rev-vdW-DF2 run on CO adsorbed on Al/Ni-terminated NiAl(110) precovered with 4.3 CO per nm², in-plane cell area 0.94 nm² finished: shortest interfacial C–Ni bond, adsorbate C to surface Ni = 1.76 Å, C-O bond length of the adsorbed species = 1.16 Å
rev-vdW-DF2 run on CHCC adsorbed on Ni(111) finished: shortest interfacial C–Ni bond, adsorbate C to surface Ni = 1.87 Å, longest C–C bond in the adsorbed species = 1.37 Å, C-H bond length of the adsorbed species = 1.10 Å